First-principles data

## CoNiCu (space group P4/nmm), (100) surface, 4.9 Å film
SCAN+rVV10 results
calculated band gap: 0.0 eV

## Cr3GeC (space group Cmcm, No. 63), neutral C on the Ge site, supercell size: 30 atoms
r²SCAN results
remark: doubtful
density of states within about 0.4 eV of the Fermi energy: 0.678 states/eV per atom
spin polarization near EF: 21.09 %
total spin moment per cell: 21.71 Bohr magnetons
largest local spin magnetic moment μ_spin: 2.187 Bohr magnetons

## PdPt2CoNi (space group P4mm, No. 99)
GGA-PBEsol results
calculated band gap: 0.0 eV

## InMnI3, (110) surface slab, slab thickness of about 8 Å, indexed in the ordered cell, I atoms nearest the surface replaced with Cl
DFT-LDA results
largest local spin magnetic moment μ_spin: 4.193 Bohr magnetons

## In4Ga2AsSb5 (space group P3m1), neutral Sb-on-In antisite (site 1 of 4), 36-atom cell
r²SCAN results
remark: doubtful
total spin moment per cell: 0.222 Bohr magnetons
largest local spin magnetic moment μ_spin: 0.051 Bohr magnetons

## IrRh3 (space group Pm-3m)
HSE results
calculated band gap: 0.0 eV

## Li3TaO4(010) slab (space group C2/m, No. 12), t_film = 7.6 Å
GGA-PBEsol results
CBM depth below vacuum: 5.0 eV

## Zr4Zn2S(100) slab (space group C2/m, No. 12), t_film = 8.9 Å
HSE results
electron work function: 3.6 eV

## ordered CdSe0.375Te0.625 (space group Cm, No. 8), substitutional Zn on the Cd site (site 5 of 5), site fraction 1/16
HSE12s results
calculated max. energy gap near EF: 1.462 eV
calculated E_LUMO − E_HOMO: 1.462 eV

## ScAuZnIn(110) slab (space group F-43m, No. 216), t_film = 11.7 Å
optB88-vdW results
electron work function: 4.5 eV

## Hf2FePdCu2Al2 (space group Pmm2, No. 25)
GGA-PBEsol results
density of states within about 0.4 eV of the Fermi energy: 0.545 states/eV per atom
largest local spin magnetic moment μ_spin: 1.315 Bohr magnetons
spin polarization near EF: -4.61 %

## Mo3Cu4Al4 (space group Cm, No. 8), substitutional Co on the Cu site (site 4 of 4), site fraction 1/12
HSE12s+SOC results
density of states within about 0.4 eV of the Fermi energy: 0.348 states/eV per atom

## SrRh2B2N (space group I4/mmm, No. 139), substitutional K on the Sr site, site fraction 1/5
PET-MAD-S 1.6 (machine-learned potential) results
substitutional energy: 2.5 eV

## TiVAl2(110) slab (space group P4/mmm, No. 123), t_film = 7.7 Å
r²SCAN results
electron work function: 4.2 eV

## PbSn3Se4 (space group Cmmm), S substituting for Se (next to 1 Pb and 5 Sn), 1 in 16
GGA-PBEsol results
substitutional energy: 0.0 eV

## SnTeS4 (space group P2/m, No. 10), two-dimensional (2D) nanosheet, 1 monolayer
rVV10 results
ionization potential (IP): 6.2 eV

## Al3PAsSb (space group C222), neutral Sb vacancy (site 2 of 2), 72-atom cell
HSE results
calculated max. energy gap near EF: 1.444 eV
calculated E_LUMO − E_HOMO: 0.000 eV

## Y3Pt2Ga4(001) slab (space group C2/m, No. 12), t_film = 15.4 Å
GGA-PBEsol results
surface energy: 1.3 J/m^2

## VGaO3 (space group Cmcm), (010) surface, 18.1 Å film
r²SCAN results
remark: not the ground state; doubtful: the cells may be in different spin or electronic states, so their differences needn't come from the stated change
ionization potential (IP): 4.0 eV

## Cu2ZrSTe2 (space group C2/m, No. 12)
r²SCAN results
enthalpy of formation: -0.8 eV/atom

## Sn5HgSe6 (space group C2/m)
r²SCAN results
volume per atom: 27 Å³ per atom

## Y2Ge3 (space group Immm), (001) surface, 8.3 Å film
DFT-LDA results
electron work function: 2.6 eV

## TiSnSe4 (space group P2/c, No. 13), two-dimensional (2D) nanosheet, N = 2 layers
DFT-LDA results
ionization potential (IP): 5.9 eV

## Hf4TaN4 (space group I4/m), (001) surface, 4.5 Å film
GGA-PBEsol results
electron work function: 2.9 eV

## ZrTi2Pd3GeSi2 (space group Cm, No. 8)
SevenNet-l3i5 (machine-learned potential) results
Voigt–Reuss–Hill shear modulus: 34.63 GPa
E_Hill: 95.74 GPa
ω_max(Γ) of the simulation cell: 307.6 1/cm
formation energy referenced to the Imm2 phases of Ti3Pd3GeSi2 and Zr3Pd3GeSi2: 12.08 meV atom⁻¹
Hill-averaged Poisson ratio: 0.383
longitudinal sound velocity vl (polycrystalline): 5.275 km/s

## Sc3HfSn2C2 (space group P3m1, No. 156), neutral Sc vacancy (site 3 of 3), supercell size: 32 atoms
HISS results
density of states within about 0.4 eV of the Fermi energy: 0.266 states/eV per atom

## Ag4Cu (space group C2/c, No. 15)
r²SCAN results
enthalpy of formation: 0.1 eV/atom

## FeNb2S6 (space group C2/m, No. 12)
HSE results
largest local spin magnetic moment μ_spin: 2.484 Bohr magnetons

## ordered SnS1.5Te0.5, neutral S vacancy (site 1 of 2) in a sheet, 36-atom simulation cell, with respect to the elemental phases
r²SCAN results
formation energy E_f: 1.6 eV

## Ga3NAs2 (space group Pmm2, No. 25), neutral N vacancy, supercell size: 24 atoms
GGA-PBEsol results
remark: doubtful
total spin moment per cell: 0.332 Bohr magnetons
largest local spin magnetic moment μ_spin: 0.032 Bohr magnetons

## HfNb2VN4 (space group P3m1, No. 156)
PET-OMat-S (machine-learned potential) results
volume per atom: 11 Å³ per atom

## Cs2SrPb2Se4 (space group C2/m)
MACE-MPA-0 (machine-learned potential) results
K0: 13 GPa